- gas-phase dissociative ionization e⁻ + SiMe2I → SiMeI⁺ + CH3 + 2 e⁻: B2GP-PLYP-D3(BJ)//ωB97X-D3(BJ) (remark: not checked against measurements) thermochemical threshold energy at 0 K 10.57 eV